Calculated properties

compound & system & theory & remark & result \\
\hline
Rh(211) with adsorbed SiC & - & RPBE//rev-vdW-DF2 & the same calculation in rev-vdW-DF2 missed its lab check & formation energy (against CH4(g), SiH4(g) and H2(g)) 0.23 eV \\
a-In–Ga–Zn–O with cation ratio In:Ga:Zn = 1:3:6 & In atom (neighbours O at 2.15, 2.18, 2.18, 2.18, 2.27 and 2.42 Å; nearest metal Zn at 3.14 Å; 2.69 Å from the defect) at interstitial H (charge +1; as a hydroxyl; nearest metals Zn at 2.5 Å, Zn at 2.7 Å, In at 2.7 Å, Zn at 2.7 Å and Ga at 2.8 Å) & HSE06 ΔSCF on r²SCAN geometries & not checked against measurements; a learned potential made the glass; includes a lasting rearrangement of the glass; without the cell's charged background, about 0.2 eV higher per unit of positive charge & core-level In 3d binding-energy shift (relative to its element's mean in the defect-free film) 0.72 eV \\
gaseous RuI(CO)4 & name: tetracarbonyliodoruthenium & binary-encounter-Bethe (BEB) theory on Hartree-Fock orbitals with an ωB97M-V threshold & not checked against measurements; Hartree-Fock's electronic state may differ from DFT's & electron-impact ionization rate coefficient (Maxwellian electrons, kT = 2 eV) 8.8e-16 m³/s; electron-impact ionization rate coefficient (Maxwellian electrons, kT = 3 eV) 5.5e-15 m³/s; electron-impact ionization rate coefficient (Maxwellian electrons, kT = 5 eV) 2.9e-14 m³/s; electron-impact ionization rate coefficient (Maxwellian electrons, kT = 10 eV) 1.3e-13 m³/s \\
amorphous SiO2 surface bearing 4.1 OH groups per nm² & reaction O-H* + Ru(tmm)(CO)3 → O-Ru(CO)3(tmm·H)* (Ru(tmm)(CO)3 = tricarbonyl(trimethylenemethane)ruthenium) at a full inhibitor layer of 2,2,6,6-tetramethyl-3,5-heptanedione (enol) (bound by Hthd + OH* → C11H19O2* + H2O; 1.4 per nm²), less one molecule per cell,, 1.45 nm² cell, gas at 10 Pa & transition-state theory on optB88-vdW//r²SCAN+rVV10 & not checked against measurements; one patch of a glass that a learned potential made; the product can fall back, so it assumes a further step that takes 1 s; the slab has a lower form; with estimated vibrations & log10 of the net rate per site in s⁻¹, ignoring competing reactions (150 °C) -2.0; log10 of the net rate per site in s⁻¹, ignoring competing reactions (250 °C) -4.2; log10 of the net rate per site in s⁻¹, ignoring competing reactions (350 °C) -5.8 \\
w-Al0.67Sc0.33N with 18.8% Ge and 6.25% compensating vacancies on the cation sublattice & stress-free, one quasi-random Al20Sc16Ge9N48 cell, uniform polarization reversal through the layered hexagonal structure & DFT (LDA) & not checked against measurements & switching barrier 85.9 meV per formula unit; energy of the reversed state relative to the start, with the dopants left in place 10.1 meV per formula unit; spontaneous polarization (half the charge switched along c) 101.8 μC/cm² \\
surface reaction P2* → 2 P* over the Si-terminated (110) plane of Mo3Si & - & RPBE//rev-vdW-DF2 & a bond is so stretched that an adsorbate may be little more than its pieces & activation barrier from the adsorbed reactant 0.27 eV \\
W occupying a single Si vacancy 0.6 Å below the δ-Ni2Si(100) surface with Ni termination & axes b < a < c & BEEF-vdW on rescaled rev-vdW-DF2 geometries & the same calculation in rev-vdW-DF2 missed its lab check on pure metals; the clean slab may be magnetic & substitution energy (W taken from solid W, Si returned to solid Si) 2.66 eV \\
gas-phase reaction between MoOCl4 and N2H4 yielding the addition product Mo(NH2NH)(OH)Cl4 & - & transition-state theory with Eckart tunneling on CCSD(T)//ωB97X-D3(BJ) & not checked against measurements; may be far slower at low pressure; its basis overbinds saddles with such heavy atoms, so the barrier is probably too low & log10 of the rate constant in cm³ molecule⁻¹ s⁻¹ (100 °C, high-pressure limit) -20.2; log10 of the rate constant in cm³ molecule⁻¹ s⁻¹ (200 °C, high-pressure limit) -19.3; log10 of the rate constant in cm³ molecule⁻¹ s⁻¹ (300 °C, high-pressure limit) -18.6; log10 of the rate constant in cm³ molecule⁻¹ s⁻¹ (400 °C, high-pressure limit) -18.0 \\